Relaxed structures from a DFT study of cleavage through a sheet of interstitial F in the (100) plane of Cu (Fm-3m); 3.92 F per nm² or 1 per 4 primitive cells of the plane, neutral cell, cut between atomic planes 1.79 Å apart

They can include metastable forms, forms that only their symmetry keeps from distorting, and reference structures, such as a clean host or a free molecule. Many lattices were held, and may come from another functional. Learned potentials proposed many of the starting structures, and made any amorphous part.

A slab (32 Cu and 1 F atoms), relaxed in r2SCAN with the first 8 atoms held:
33
Lattice="5.0534 0 0 0 5.0534 0 0 0 25" pbc="T T F"
Cu 0 0 11.61
Cu 2.527 0 11.61
Cu 0 2.527 11.61
Cu 2.527 2.527 11.61
Cu 1.264 1.263 13.397
Cu 3.79 1.263 13.397
Cu 1.264 3.79 13.397
Cu 3.79 3.79 13.397
Cu 1.264 1.262 6.289
Cu 3.79 1.262 6.29
Cu 1.264 3.791 6.289
Cu 3.79 3.791 6.29
Cu 2.528 0 8.022
Cu 5.052 0 8.022
Cu 0.001 2.527 8.022
Cu 2.526 2.527 8.022
Cu 1.264 1.262 9.82
Cu 3.79 1.264 9.821
Cu 1.264 3.791 9.82
Cu 3.79 3.79 9.821
Cu 2.536 0 15.191
Cu 5.044 0 15.191
Cu 0.003 2.527 15.18
Cu 2.524 2.527 15.18
Cu 1.264 1.27 16.971
Cu 3.79 1.294 16.998
Cu 1.264 3.783 16.971
Cu 3.79 3.759 16.998
Cu 2.542 0 18.669
Cu 5.039 0 18.669
Cu 2.571 2.527 18.799
Cu 5.01 2.527 18.799
F 1.264 2.527 20.233

A slab (32 Cu and 1 F atoms), relaxed in r2SCAN with the first 8 atoms held:
33
Lattice="5.0534 0 0 0 5.0534 0 0 0 25" pbc="T T F"
Cu 0 0 11.61
Cu 2.526 0 11.61
Cu 0 2.526 11.61
Cu 2.526 2.526 11.61
Cu 1.263 1.263 13.397
Cu 3.79 1.263 13.397
Cu 1.263 3.79 13.397
Cu 3.79 3.79 13.397
Cu 1.271 1.259 6.29
Cu 3.798 1.27 6.292
Cu 1.254 3.785 6.291
Cu 3.781 3.794 6.293
Cu 2.527 0 8.023
Cu 2.525 2.528 8.025
Cu 5.052 2.527 8.026
Cu 0 5.053 8.024
Cu 1.264 1.262 9.82
Cu 3.79 1.264 9.819
Cu 1.261 3.79 9.82
Cu 3.789 3.791 9.821
Cu 2.533 2.532 15.185
Cu 5.046 2.534 15.186
Cu 2.533 5.045 15.185
Cu 5.047 5.047 15.185
Cu 1.264 1.264 16.923
Cu 3.79 1.261 16.985
Cu 1.261 3.791 16.985
Cu 3.79 3.789 17.032
Cu 2.542 2.545 18.733
Cu 5.036 2.539 18.737
Cu 2.542 5.039 18.737
Cu 5.032 5.029 18.74
F 1.236 1.235 19.958

A periodic cell of the crystal with a sheet of the guest (Cu32F), relaxed in r2SCAN with its height free:
{"group": "P4", "cell": {"a": 5.053, "c": 14.868}, "sites": [["Cu", "1a", 0, 0, 0.2035], ["Cu", "1a", 0, 0, 0.4401], ["Cu", "1a", 0, 0, 0.6841], ["Cu", "1a", 0, 0, 0.8982], ["Cu", "1b", 0.5, 0.5, 0.2009], ["Cu", "1b", 0.5, 0.5, 0.441], ["Cu", "1b", 0.5, 0.5, 0.6787], ["Cu", "1b", 0.5, 0.5, 0.9367], ["Cu", "2c", 0, 0.5, 0.1973], ["Cu", "2c", 0, 0.5, 0.4407], ["Cu", "2c", 0, 0.5, 0.6808], ["Cu", "2c", 0, 0.5, 0.9304], ["Cu", "4d", 0.2489, 0.7511, 0.5609], ["Cu", "4d", 0.2506, 0.2506, 0.3202], ["Cu", "4d", 0.2592, 0.7408, 0.8017], ["Cu", "4d", 0.2635, 0.7241, 0.0749], ["F", "1a", 0, 0, 0.0283]]}

A periodic cell of the crystal with a sheet of the guest (32 Cu and 1 F atoms), relaxed in r2SCAN with its height free:
33
Lattice="5.0534 0 0 0 5.0534 0 0 0 14.9383" pbc="T T T"
Cu 3.797 1.234 0.986
Cu 3.783 3.815 0.975
Cu 1.249 3.912 1.319
Cu 1.267 1.123 1.351
Cu 2.568 2.522 2.948
Cu 5.009 2.522 2.948
Cu 2.577 5.039 3.004
Cu 5.001 5.044 3.007
Cu 1.263 1.269 4.751
Cu 3.789 1.263 4.792
Cu 1.263 3.775 4.756
Cu 3.79 3.78 4.795
Cu 0.005 2.524 6.562
Cu 2.523 2.525 6.562
Cu 0.007 5.051 6.564
Cu 2.522 5.052 6.564
Cu 1.266 1.269 8.352
Cu 3.792 1.27 8.35
Cu 1.266 3.787 8.352
Cu 3.792 3.785 8.351
Cu 0.009 0.005 10.12
Cu 2.525 0.005 10.124
Cu 0.014 2.53 10.159
Cu 2.52 2.531 10.163
Cu 3.798 1.217 11.914
Cu 3.799 3.848 11.907
Cu 1.266 1.229 11.967
Cu 1.265 3.842 11.966
Cu 2.663 2.547 13.567
Cu 4.926 2.539 13.592
Cu 2.56 0.009 13.939
Cu 5.033 0.002 13.946
F 1.282 2.496 14.925
